Calculated properties

vdW-DF run on monoclinic MoS2Se2W [Cm] (remark: doubtful: it includes the strain energy of another functional's geometry) finished: formation energy = -0.7 eV/atom